First-principles data

Si adatom on the Mo/Si-terminated (110) surface of C11b MoSi2, ideal, unreconstructed surface; r2SCAN + transition-state theory with r2SCAN vibrations (remark: this method missed its lab check on pure metals' adatoms; this ideal face wouldn't be stable in equilibrium); log10[D_d (cm²/s)] along [-110] at T = 300 °C: -9.1